* ordered LaAs0.25P0.75 (space group #221), temperature: 300, doping: 20: a constant relaxation time in r2SCAN with spin-orbit coupling Seebeck coefficient with 10²⁰ electrons per cm³ at 300 K from the bands alone -70 μV/K, Seebeck coefficient with 10²⁰ holes per cm³ at 300 K from the bands alone 104 μV/K
* CaMgPb (space group P4/nmm), temperature: 300, doping: 20: a constant relaxation time in PBE with spin-orbit coupling Seebeck coefficient with 10²⁰ electrons per cm³ at 300 K from the bands alone -6 μV/K, Seebeck coefficient with 10²⁰ holes per cm³ at 300 K from the bands alone -5 μV/K
* KLiZn2Bi2 (space group P-3m1), temperature: 300, doping: 20: a constant relaxation time in r2SCAN with spin-orbit coupling Seebeck coefficient with 10²⁰ electrons per cm³ at 300 K from the bands alone -54 μV/K, Seebeck coefficient with 10²⁰ holes per cm³ at 300 K from the bands alone 136 μV/K
* HoZnBiO (space group #129), temperature: 300, doping: 20: a constant relaxation time in r2SCAN with spin-orbit coupling Seebeck coefficient with 10²⁰ electrons per cm³ at 300 K from the bands alone -15 μV/K, Seebeck coefficient with 10²⁰ holes per cm³ at 300 K from the bands alone 3 μV/K
* GaAlO3 (space group #148), temperature: 300, doping: 20: a constant relaxation time in r2SCAN Seebeck coefficient with 10²⁰ electrons per cm³ at 300 K from the bands alone -49 μV/K, Seebeck coefficient with 10²⁰ holes per cm³ at 300 K from the bands alone 337 μV/K